Simulation summary

According to DFT (PBEsol), Ni3Cu3Sn2 intermetallic in Pmm2 has a unit-cell parameter a of 4.271 Å, a lattice parameter b of 5.339 Å and a lattice parameter c of 4.565 Å.
According to revPBE, scandium tantalum oxide (ScTaO4) in Cmc2_1 has a formation energy per atom of -3.09 eV/atom.
At the SCAN level, Na2Al2SiGe in P4mm shows an electronic DOS in a window of about ±0.4 eV centered on the Fermi energy of 0.128 states/eV per atom.
At the PBE+D3(BJ) level, an isolated sheet of tungsten molybdenum sulfide (WMo2S6) in Cm (2-layer slab) shows a mean nearest-neighbour (NN) spacing of 2.402 Å, a thickness d from the bottommost to the topmost atom of 9.181 Å and an average interlayer spacing of 6.038 Å.